ωB97X-D3(BJ) run on gaseous La(allyl)3⁻, doublet, anion of: tris(allyl)lanthanum finished: zero-point vibrational energy (ZPVE) = 5.517 eV
DFT-HSE06 run on monoclinic ZrO2 (P21/c), C on O's site next to Si on Zr's site, charge -1, spin 1/2, on the O site with 4 Zr at a mean 2.21 Å, about C1 symmetry, nucleus: Zr with 6 O at 2.04 to 2.30 Å and 1 C at 2.38 Å, 2.38 Å from the atom with the most spin (remark: this charge is never the stable one) finished: ⁹¹Zr quadrupole coupling constant CQ = -30.0 MHz, quadrupolar asymmetry parameter ηQ = 0.89, Voronoi spin population of the atom = 0.061 electrons, integrated s spin density inside the atomic PAW sphere = 0.011 electrons, atomic p spin population ρp (PAW sphere) = 0.006 electrons, d-projected spin magnetization within the atom's PAW sphere = 0.032 electrons
RPBE ΔSCF on r2SCAN+rVV10 geometries run on uncovered (110) face of tungsten, F atom (bonded to C; one of 3 alike) of intact adsorbed hexafluorobutadiene, coverage 0.88 per nm² (remark: its lab check passed, but had no case like this; at best metastable, as a reacted form is lower) finished: EB(F 1s) (EF = 0, calibrated to one experimental line) = 685.87 eV
DFT-r2SCAN run on a-In–Ga–Zn–O with cation ratio In:Ga:Zn = 1:3:6, Zn atom (with a share of the trapped electrons; neighbours O at 1.99, 2.13 and 2.15 Å; H at 2.20 Å; nearest metal Zn at 2.53 Å; 1.63 Å from the defect) at an O vacancy holding one H (charge -1; as H on metal; the missing O was bonded to 1 In, 1 Ga and 2 Zn; nearest metals Zn at 1.6 Å, Zn at 1.8 Å, Ga at 2.2 Å, In at 2.3 Å and Zn at 2.6 Å) (remark: not checked against measurements; a learned potential made the glass; it may ionize in a larger cell; metals trap two of the electrons, and in HSE06 such forms are almost never as stable as charge +1; without the cell's charged background, about 0.2 eV higher per unit of positive charge; with the core hole its sign may differ) finished: Zn 1s binding energy shift in the initial-state approximation, relative to the Zn mean in the pristine film = 0.44 eV, initial-state contribution to the Zn 1s binding energy shift, referenced to the same atom with no defect present = 0.49 eV
r2SCAN+rVV10 run on a shorted capacitor of polar (Pca21) Hf0.5Zr0.5O2 (111) between Pt(111) electrodes, 6 cation planes thick, ordered alloy, fcc Pt strained to fit the film, abrupt single-domain model, polarization counted from cubic fluorite, with 1/2 O added and 1/2 H added for each outermost cation at its top interface, polarized away from the top interface, at the interface that the polarization points toward (remark: not checked against measurements; an electrode reconstructed) finished: area-normalised count of contacts from film oxygen to electrode platinum = 6.6 per nm², minimum d(O–Pt) across the interface (film O, electrode Pt) = 2.06 Å, mean separation of film O and electrode Pt atoms in contact across the interface = 2.13 Å, area-normalised count of contacts from film zirconium to electrode platinum = 15.5 per nm², minimum d(Zr–Pt) across the interface (film Zr, electrode Pt) = 2.89 Å, mean separation of film Zr and electrode Pt atoms in contact across the interface = 3.34 Å
r2SCAN+rVV10 run on P_Cl in freestanding 1L ZrNCl (β phase) (remark: not checked against measurements) finished: formation energy when neutral (from black P and Cl2 gas) = 5.00 eV
RPBE//rev-vdW-DF2 run on dissociation of SiH4* into SiH3* and H* on the Si-terminated C54 TiSi2(111) surface precovered with 6.6 I atoms/nm², 1.36 nm² cell (remark: not checked against measurements; the surface itself rearranges; an adsorbed state may be short-lived) finished: surface reaction energy ΔE, each adsorbate in its own cell = 0.94 eV
DFT-HSE06 run on HZO (Pc), silicon replacing hafnium paired with tungsten replacing hafnium, polar orthorhombic phase, Hf and Zr in alternate (001) planes, charge +1, spin 1/2, about C1 symmetry, nucleus: Hf with 7 O at 2.02 to 2.29 Å, 3.75 Å from the atom with the most spin (remark: hardly checked against measurements for such a metal; the isotropic part lacks core polarization) finished: Hf-177 isotropic HFCC = 4.41 MHz, dipolar ¹⁷⁷Hf hyperfine coupling constant T (A∥ = a_iso + 2T) = 0.43 MHz
rev-vdW-DF2 run on H adatom on Si-terminated IrSi(011) (axes b < a < c) at an Ir precoverage of 19.1 nm⁻², 1.57 nm² cell (remark: this method missed its lab check on clean surfaces) finished: formation energy with H2(g) as the reference state = -0.71 eV, change in adsorbate binding energy from the clean surface (positive = weakened, negative = strengthened) = -0.34 eV
DFT-HSE06 run on Si3N4 on the polar faces of Al0.25Ga0.75N, Al atom (bonded to 3 N at 1.80 to 2.06 Å and 1 Si at 2.55 Å; 2.7 Å from the defect's centre; 0.6 Å into the Al0.25Ga0.75N from the interface at the N face (000-1) of Al0.25Ga0.75N) at an N vacancy (charge -1; 3.3 Å into the Al0.25Ga0.75N from the interface at the N face (000-1) of Al0.25Ga0.75N) in a stack (remark: one small model of the interface) finished: ground-state intrinsic atomic orbital (IAO) charge on the aluminum atom = 0.81 e
PW6B95-D3(BJ)//ωB97X-D3(BJ) run on product complex of the gas-phase protolysis Ni(CH2CHCH2)Cp + CH3CH(CH3)OH → Ni(CH3CH(CH3)O)Cp + CH3CHCH2, singlet (remark: not checked against measurements) finished: ΔH_298 with respect to the isolated reactants = -2.8 kJ/mol
harmonic transition-state theory on RPBE//rev-vdW-DF2 run on reaction Al(CH3)3* → Al(CH3)2* + CH3* on Al/Sc-terminated Al3Sc(111) precovered with 2.5 Me-amd per nm², 2.03 nm² cell, Me-amd: N,N'-dimethylacetamidinate (remark: the barrier may be too high, as the path starts above the reactants' lowest state; the surface itself rearranges; the layer rearranges into a higher form than its reference, and a lower one may exist) finished: log10 of the reverse rate coefficient in s⁻¹ per surface site at 300 °C, for unit coverages of the reacting species = 13.1, log₁₀ of the reaction probability per gas-surface collision at 300 °C, without blocking by the layer = -16.5
PBE0-D3(BJ)//ωB97X-D3(BJ) run on the reactant complex of the gas-phase protolysis Ru(acac)2(CO)2 + HCl → Ru(acac)Cl(CO)2 + Hacac, singlet; Hacac: acetylacetone (enol), acac: acetylacetonate (remark: not checked against measurements) finished: ΔH_298 with respect to the isolated reactants = -34.8 kJ/mol
DFT-HSE06 run on Al-vacancy defect near the interface of pseudomorphically strained Al0.5Ga0.5N on GaN(0001), 1.0 Å into the Al0.5Ga0.5N from interface 2, the N face, (000-1), of GaN against Al0.5Ga0.5N, at a site bonded to 4 N (remark: one site in one model; the defect moves or rebonds away from this site; not converged with the cell's size; this method missed its lab check; includes rebonding) finished: offset ΔQ of the potential energy minima in the configuration coordinate diagram, +3/0 = 11.5 amu^½ Å
DFT-r2SCAN run on Nb4N3 (I4/mmm), magnesium replacing niobium, the lowest of the inequivalent sites (remark: not checked against measurements) finished: Mg impurity formation energy, referenced to bulk Mg and bulk Nb = 0.19 eV
RPBE//rev-vdW-DF2 run on elementary step CH2CHCO* + O* → CHCHCO* + OH* on Ni(111) finished: activation energy Ea (reference: reactants adsorbed separately) = 1.20 eV
rev-vdW-DF2 run on RuCp2 adsorbed on bare tetragonal W2N(001), of the β-Mo2N type, coverage 0.68 per nm², intact (remark: the same calculation in r2SCAN+rVV10 missed its lab check; partly dissociated, with a bond stretched by over 18%; the surface is metastable, as it has a lower form) finished: adsorption energy, defined as E(adsorbate/surface) − E(surface) − E(free adsorbate) = -3.57 eV
DD-PBE0 on r2SCAN geometries run on interstitial Ga in amorphous TiO2, charge +3, mean over cells (remark: not checked against measurements; a learned potential made the glass; a lower path may be missing) finished: ΔE‡ for 10 Å migration from the lowest-energy site = 2.05 eV
transition-state theory on RPBE//r2SCAN+rVV10 run on a-Si3N4 with 4.3 NH2/nm² and 4.3 NH/nm², etch step (*N)2(*NH)SiF + H2O(g) → (*N)2SiF(OH)···*NH2 (H2O adding across the Si-N back bond (to *NH)), at the Si that starts bonded to F at 1.61, N at 1.70, N at 1.78 and N at 1.82 Å, 1.16 nm² cell (remark: r2SCAN+rVV10 missed its lab check on barriers; its edge-sharing tetrahedra may be unusually reactive; one patch of a glass that a learned potential made; one site of one small amorphous model; the surface is metastable, as it has a lower form) finished: log₁₀ of the barrier-crossing rate (s⁻¹ per free site) from the gas phase at 25 °C and 1 Torr = -32.8, log₁₀ of the barrier-crossing rate (s⁻¹ per free site) from the gas phase at 250 °C and 1 Torr = -18.0, log₁₀ of the barrier-crossing rate (s⁻¹ per free site) from the gas phase at 600 °C and 1 Torr = -10.0, log10 of the rate constant in s⁻¹ for reaction from the adsorbed state at 25 °C = -24.6
DFT-HSE06 run on IGZO (P2/m), nitrogen replacing oxygen paired with a hydrogen interstitial defect, with its cations ordered, on the O site with 2 Ga + 2 Zn neighbours at a mean 2.03 Å, net spin 1 μB at charge +3 and 0 μB at charge +2, in a metastable form at charge +2 (remark: one charge is never the lowest (negative U); the pair isn't bound at some charges; such energies were too low in their lab check) finished: vertical emission energy for radiative capture of an electron by the defect in charge state +3 = 0.54 eV, vertical optical ionization energy, hole to the valence band, initial charge state +3 = 2.48 eV
HSE06-D3(BJ)//r2SCAN+rVV10 run on amorphous Si2N2O surface bearing 1.7 NH2 groups, 3.4 OH groups and 3.4 NH groups per square nanometer, etch step (*NH)(*O)SiF2 + HF(g) + HF(g) → (*NH)SiF3 + *OH + HF(g) (HF breaking the Si-O back bond, with a second HF as the proton's relay; once the site has reacted with 1 HF), at the Si that starts bonded to F at 1.58, F at 1.60, O at 1.62 and N at 1.68 Å, whose 1.62 Å bond breaks, 1.18 nm² cell (remark: its edge-sharing tetrahedra may be unusually reactive; one patch of a glass that a learned potential made; one site of one small amorphous model; the surface is metastable, as it has a lower form) finished: calculated post-step slab gap (thin slab, incl. surface states, free of gaseous products) = 5.29 eV, highest occupied orbital energy ε_HOMO of the slab relative to E_vac (post-step, any volatile product removed) = -6.89 eV, slab LUMO energy vs. vacuum after reaction, with any gas-phase product removed = -1.61 eV
r2SCAN+rVV10 run on α-Al2O3(0001) slab with a fluorinated surface holding 15.3 F per nm², ligand transfer F* + B(CH3)3 → CH3* + BF(CH3)2, which hands CH3 to a top Al atom (originally bonded to 3 O and 3 F), 1.37 nm² cell (remark: not checked against measurements) finished: reactant adsorption energy before reaction (negative means binding) = -0.31 eV, ΔE (separated reactants → separated products, most stable surface structure found) = 1.37 eV
rev-vdW-DF2 run on Al(CH3)Cl_ads → Al(CH3)_ads + Cl_ads on aluminum-terminated NiAl(100) finished: r(Al···Cl) of the scissile bond in the transition structure = 2.99 Å, rigid-slab imaginary frequency at the first-order saddle point, given as a positive number = 92 1/cm, zero-point vibrational energy correction to the forward reaction barrier = -0.01 eV
DFT-r2SCAN run on Ga2O3 in the amorphous state, H atom (neighbours Ga at 1.54 Å (which has 3 O), Ga at 1.93 Å (4 O); nearest O at 2.38 and 2.50 Å) at an O vacancy with one H 2.9 Å away (charge 0; as H on metal; the missing O was bonded to 3 Ga; the metals nearest to the vacant site are Ga at 1.4 Å, Ga at 1.8 Å, Ga at 2.6 Å, Ga at 3.4 Å and Ga at 3.5 Å) (remark: not checked against measurements; a learned potential made the glass; this form is never the stable one in HSE06) finished: ¹H isotropic hyperfine coupling constant = 2.8 MHz, smallest-magnitude principal value of the ¹H hyperfine tensor = 1.2 MHz, ¹H hyperfine coupling tensor principal component (intermediate in magnitude) = 1.6 MHz, ¹H hyperfine coupling tensor principal component (largest in magnitude) = 5.5 MHz